First-principles data

At the DFT-PBE level, Fe2CoNi5 (Pmmm) (-2.4% equibiaxial strain in (100)) shows a total magnetic moment per atom of 1.28 Bohr magnetons per atom.
According to DFT-PBE, Mn3SnN (R-3m) (under biaxial strain of +1.5% in the (0001) plane, other dimensions fixed) has a total magnetic moment per atom of 0.00 Bohr magnetons per atom. In experiments on unstrained Mn3SnN (perovskite, Pm-3m), the saturation moment per atom is 0.396 μB (ferromagnetic, per Mn atom).
At the optB88-vdW level, a sheet of VSe2 (uniaxial strain εxx = +0.5%, x ∥ shortest lattice vector) (remark: not the ground state; doubtful) shows a total magnetic moment per atom of 0.13 Bohr magnetons per atom.
At the DFT-PBEsol level, Ca2FeTeO6 (Fm-3m) shows a total magnetic moment per atom of 0.41 Bohr magnetons per atom.
According to HSEsol, BaPbFeBiO6 (F-43m) (ferromagnetically ordered) has a total magnetic moment per atom of 0.31 Bohr magnetons per atom.
At the RPBE level, Ti3CoSi4 (Pmmm) (at 16 GPa) shows a total magnetic moment per atom of 0.12 Bohr magnetons per atom.
At the DFT-PBEsol level, Fe3TeO6 (R3) shows a total magnetic moment per atom of 0.41 Bohr magnetons per atom.
At the DFT-PBEsol level, a sheet of CrTaSe4 shows a total magnetic moment per atom of 0.42 Bohr magnetons per atom.